{"formula": "CdI2-type hafnium diselenide", "xc": "PET-OMAD-S+D3(BJ) (machine-learned potential)", "remark": "without LO-TO splitting", "highest zone-center phonon frequency [cm⁻¹]": 224}
{"formula": "MoCo2", "sg": "Fd-3m", "case": "+1.2% biaxial strain in the (001) plane", "xc": "PBEsol", "net magnetic moment [μB per atom]": 0.47}
{"formula": "cubic PdCd₃", "sg": "Pm-3m", "case": "-1.5% strain applied along the [001] axis", "xc": "PET-OMAD-S (machine-learned potential)", "remark": "without LO-TO splitting", "highest zone-center phonon frequency [cm⁻¹]": 174}
{"formula": "orthorhombic Ag₃CuIn₈", "sg": "C222", "xc": "PET-MAD-S 1.6 (machine-learned potential)", "formation energy [eV per atom]": -0.02}